rhombohedral AlAsCdSe (R3m), Fe on the Al site (FeAl), in the growth regime where the defect forms most readily by r²SCAN+rVV10 with HSE06 band edges => defect formation energy with E_F halfway between the VBM and CBM 1.16 eV
luzonite-type In0.25Ga0.75P, P vacancy (VP) by DD-RSH-CAM (remark: further charges may be stable) => (1-/3-) level relative to the valence band maximum 1.85 eV, (1-/3-) level's depth below the conduction band minimum 0.30 eV
BeTe (F-43m), Te vacancy by r²SCAN with HSE06 band edges (remark: further charges may be stable) => zero-phonon energy for hole capture at a centre of charge 0 1.42 eV, Franck–Condon relaxation energy on hole trapping by the 0 charge state 0.66 eV, mean phonon energy of the q → q + 1 hole-capture transition with q = 0 36 meV, lower bound on the Huang–Rhys factor S for hole capture in charge state 0 18.2, classical barrier for nonradiative hole capture in charge state 0 0.22 eV, luminescence band maximum for radiative capture of a hole by the defect with charge 0 0.76 eV
Y3PtIn3Sn2 (P-62m), In and Sn on each other's sites, charge: 0 by DFT-r2SCAN => site-exchange energy for two neighboring atoms 0.38 eV
tetragonal In4Sb3Se(110) (I-42m), top layer In2SbSe, then In2Sb2 and, on the other side, top layer In2Sb2, then In2SbSe by r²SCAN+rVV10 => averaged surface energy E_surf 0.51 J/m^2, mean tensile surface stress averaged over in-plane directions 0.7 N/m
diamond-cubic silicon, Sn–vacancy pair moving on the Si sublattice, neutral by DFT-HSE06 (remark: In r2SCAN, at the lowest form, the triplet lies only +0.04 eV from the closed shell before it relaxes, and it has a path only in the smaller cell; this method missed its lab check) => migration energy barrier for 3D percolation 1.66 eV
triclinic F2MgMnO8P2V(001) (P-1), top layer O, then V by DFT-r2SCAN => WF 6.38 eV
linnaeite (tricobalt tetrasulfide), (311) face, top layer S (out of 3 S), then Co, 3 S and S by DFT-r2SCAN => WF 5.82 eV
monoclinic palladium selenate (PdSeO4) (C2/c), F on the O site (FO), 8f site at (0.18, 0.08, 0.78), in equilibrium with the host's decomposition products by r²SCAN with HSE06 band edges (remark: further charges may be stable) => E_form at the VBM (q = 0) 0.92 eV, E_form at the VBM (q = -1) 2.45 eV
orthorhombic bismuth(III) selenide, vanadium on the Bi site, Wyckoff 4c, x = 0.34, y = 0.25, z = 0.96 by r²SCAN+rVV10 with HSE06 band edges => number of unpaired electrons (q = +2) 0.00, number of unpaired electrons (q = +1) 1, number of unpaired electrons (q = 0) 2, number of unpaired electrons (q = -1) 3
monoclinic Rb2ScTe4Y (P2/m), Rb vacancy (VRb), at (0, 0, 0) on Wyckoff site 1a, growth optimized to form this defect by r²SCAN+rVV10 with HSE06 band edges (remark: further charges may be stable) => defect formation energy with E_F halfway between the VBM and CBM -0.07 eV
alpha-quartz SiO2 (P3221), Zr on Si's site next to interstitial K by PBE0 (remark: the host may rearrange around Zr_Si–K_i(-1); Zr_Si–K_i(-1) may not be converged) => (1+/1-) level relative to the valence band maximum 6.88 eV
orthorhombic ordered CoSeBr0.5Cl0.5 (Pmm2) by r²SCAN+rVV10 => total magnetic moment per atom 0.01 μB/atom
triclinic BaP8 (P-1), C on the P site (CP), on the 2i (0.1, 0.73, 0.96) site by r²SCAN with HSE06 band edges => (1+/0) level relative to the valence band maximum 0.11 eV, (1+/0) level's depth below the conduction band minimum 1.33 eV, (0/1-) level relative to the valence band maximum 0.56 eV, (0/1-) level's depth below the conduction band minimum 0.88 eV
monoclinic AgGaSTe (Cc) by r²SCAN+rVV10 => volume per atom 25.3 A^3/atom
GaTe0.364Se0.636 (P63/mmc), random alloy by r²SCAN+rVV10 => average Ga–Te nearest-neighbor distance 2.64 Å, average Ga–Se nearest-neighbor distance 2.47 Å
hexagonal yttrium oxysulphide by r²SCAN with HSE06 band edges (remark: only lower bounds) => p-type doping limit above the VBM 0.25 eV, E_C − E_F at the n-type dopability limit -0.67 eV
rhombohedral lithium tantalate, B_i diffusion, +3 charge state by DFT-r2SCAN (remark: this method missed its lab check) => migration energy along the [1 2 -1] direction 1.21 eV
SiC, Hf migration by the interstitial mechanism, 3C, charge +4 by DFT-r2SCAN (remark: this method missed its lab check) => migration energy barrier for 3D percolation 2.61 eV
L12 trinickel silicide, neutral Ni vacancy (VNi), Ni-rich conditions by DFT-r2SCAN => defect formation energy 1.55 eV
InGaZnO4 (P2/m), Sn on Ga's site next to a vacancy of Zn, an ordered alloy by DFT-r2SCAN => E_b for Sn_Ga^{1+} + V_Zn^{2-} → (Sn_Ga-V_Zn)^{1-} (isolated defects minus complex) 0.97 eV
vacancy-ordered double perovskite cesium tellurium chloride(111), top layer CsCl3, then Te by r²SCAN+rVV10 => outward relaxation of surface Cl atoms relative to the slab center 0.01 Å, outward relaxation of surface Cs atoms relative to the slab center -0.12 Å
monoclinic Ca4O9Ta2 (P2_1/c), Ta vacancy (VTa), 4e Wyckoff site, (x, y, z) = (0.17, 0.51, 0.34) by r²SCAN with HSE06 band edges => number of unpaired electrons (q = -5) 0.00
β-silicon nitride (P6_3/m), Au on the Si site (AuSi) by DD-RSH-CAM => zero-phonon energy for hole capture at a centre of charge -3 4.13 eV, Franck–Condon relaxation energy on hole trapping by the -3 charge state 1.01 eV, mean phonon energy of the q → q + 1 hole-capture transition with q = -3 68 meV, classical barrier for nonradiative hole capture in charge state -3 2.39 eV, luminescence band maximum for radiative capture of a hole by the defect with charge -3 3.12 eV, PL FWHM (300 K, hole capture, initial charge -3) 0.66 eV
cubic Hg4Ni(211) (Im-3m), top layer half a layer of Hg, then NiHg2 by DFT-r2SCAN => outward relaxation of surface Hg atoms relative to the slab center -0.18 Å
Ca5AuZn2 (I4/mcm), (110) surface, ending in Ca4Zn2 over Zn by DFT-r2SCAN => WF 3.10 eV
CaSe2O5 (Pbca), N on O's site, site 8c at 0.24 0.13 0.77, in the growth that favours it most by r²SCAN with HSE06 band edges => E_form at the VBM (q = +3) 2.06 eV, E_form at the VBM (q = +2) 2.46 eV, E_form at the VBM (q = +1) 2.97 eV, E_form at the VBM (q = 0) 3.91 eV, E_form at the VBM (q = -1) 5.70 eV
trigonal Cl6InNa3(0001) (P-31c), top layer Na, then 3 Cl, from the bulk band edges by DFT-HSE06 => E_vac − E_VBM 9.80 eV
Na2CuH3 (Cmce), Zn on Cu's site by r²SCAN with HSE06 band edges => number of unpaired electrons (q = +1) 0.00, number of unpaired electrons (q = 0) 1, number of unpaired electrons (q = -1) 0.00
monoclinic Ca5O6Zn (C2/m), Ca vacancy (VCa), Wyck. 2a, frac. coords. 0 0 0 by r²SCAN with HSE06 band edges (remark: further charges may be stable) => number of unpaired electrons (q = +2) 0.00, number of unpaired electrons (q = -1) 1, number of unpaired electrons (q = -2) 0.00
tetragonal BeHg3S4(110) (I-42m), top layer HgBeS2, then S, from the bulk band edges by DFT-HSE06 => conduction band minimum below the vacuum level 4.90 eV
scheelite-type ScVO4 (I41/a), interstitial Sc, in the growth that favours it most by r²SCAN with HSE06 band edges => defect formation energy with E_F halfway between the VBM and CBM 2.64 eV